Calculated properties

| crystal | symmetry | system | functional | remark | result |
|---|---|---|---|---|---|
| In-Ga-Zn oxide (amorphous, 2:2:1 metal atomic ratio) | - | In atom (bonded to 6 O; 2.75 Å from the defect) at interstitial H (charge +1; as a hydroxyl; nearest metals In at 2.3 Å, In at 2.6 Å, In at 2.7 Å, In at 2.7 Å and Ga at 3.0 Å) | HSE06 on r2SCAN geometries | such values missed their lab check, which had only other elements; a learned potential made the glass; includes a lasting rearrangement of the glass; the sign means little, as η is near 1 | ¹¹⁵In nuclear quadrupole coupling constant (C_Q) -141 MHz |
| Al7 B1 N8 | No. 8 | Sn dopant on a B site, an ordered alloy | G0W0@r2SCAN + r2SCAN relaxation energies | the host's gap may be too narrow; not converged with the cell's size; not checked against measurements | (+1/−1) defect level above the top of the valence band 4.12 eV |
| 5-layer stack of MoS2 in AbA CaC AbA BaB AcA stacking | - | sites lettered from the bottom, anions in capitals | LDA | not checked against measurements | valence band edge E$_{v}$ relative to the vacuum above the top surface -5.520 eV; conduction band edge with respect to the vacuum level above the slab -4.714 eV |
| Au3Cd | Pm-3m | - | TASK | not checked against measurements | areal ballistic conductance for transport normal to the (001) plane 0.850 ×10¹⁵ S/m²; areal ballistic conductance for transport normal to the (110) plane 0.889 ×10¹⁵ S/m²; areal ballistic conductance for transport normal to the (111) plane 0.866 ×10¹⁵ S/m²; mean ballistic G/A, averaged over all planes 0.865 ×10¹⁵ S/m² |
| SiMe3Cl adsorbed on hydroxylated anatase TiO2(001), with 4.7 terminal OH per nm² | - | coverage 0.78 per nm², intact | RPA@PBEsol//r2SCAN+rVV10 | not checked against measurements; the real surface's reconstruction is left out | adsorption energy (negative if bound) -0.48 eV |
| amorphous SiO$_{2}$ with 4.1 OH per 100 Å² of surface | - | reaction O-H* + Si3H8 → O-SiH(SiH3)2* + H2, 1.45 nm² cell | r2SCAN+rVV10 | one patch of a glass that a learned potential made; the slab has a lower form | H-H separation at the saddle point (bond formed in the reaction) 1.04 angstrom; d$_{TS}$(Si–O) of the bond formed in the reaction 1.82 angstrom; d$_{TS}$(O–H) of the bond cleaved in the reaction 1.18 angstrom; d$_{TS}$(Si–H) of the bond cleaved in the reaction 1.75 angstrom; TS imaginary frequency (lower bound) 1019 cm^-1; ZPE correction to the transition-state energy, relative to the separated reactants -0.12 eV |
| S on N's site in free-standing monolayer h-BN | - | - | rev-vdW-DF2 | depends on the cell's size; not checked against measurements | formation energy when neutral (from α-S and N2 gas) 4.78 eV |
| an As dangling bond (backed by one Al, one Ga and one In) near the interface of Al2O3 on As-terminated In0.5Ga0.5As(001) | - | 0.8 Å into the In0.5Ga0.5As from interface 2, the lower As-terminated (001) face of In0.5Ga0.5As against Al2O3 | r²SCAN | one site in one model; a metastable level in HSE06; the carrier is trapped on other atoms nearby; the same calculation in HSE06 failed its lab check on Si and SiC | E$_{t}$ − E$_{v}$ (0/-1), In$_{0.5}$Ga$_{0.5}$As 0.06 eV |
| ferroelectric LiNbO$_{3}$ | - | Cu interstitial defect, with the pure elements as reservoirs | HSE06 | a lower state may be missing; an unsure finite-size correction; not checked against measurements | E$_{form}$ at the VBM (q = +5) -6.90 eV |
| ordered Hf$_{0.5}$Zr$_{0.5}$O$_{2}$ | No. 2 | W interstitial defect, an ordered alloy | HSE06 | - | shortest W–O bond length, q = 0 2.10 angstrom |
| 2-atom Ni cluster on the bare (001) surface of tetragonal, β-Mo$_{2}$N-type W$_{2}$N | - | lowest form found, unreacted with the surface | r2SCAN+rVV10 | this method missed its lab check; rests on an intact structure that is metastable against reacting with the surface; the slab's magnetism may be an artefact; the surface is metastable, as it has a lower form | E$_{b}$/n relative to isolated adatoms (positive = attractive) -0.18 eV; reaction energy for cluster(N) → cluster(N−1) + isolated adatom, all adsorbed -0.35 eV; energy per metal atom referenced to the bulk phase of the metal 0.53 eV; E$_{b}$ = (E$_{slab}$ + n E$_{atom}$ − E$_{cluster}$/slab)/n 4.32 eV |
| adsorption system of SiH$_{2}$ on hydroxylated HfO$_{2}$(-111) (monoclinic phase), 2.3 terminal and 2.3 bridging OH nm^-2 | - | coverage 0.76 per nm², intact | RPBE-D3//r2SCAN+rVV10 | not checked against measurements | adsorption energy (negative if bound) -2.23 eV |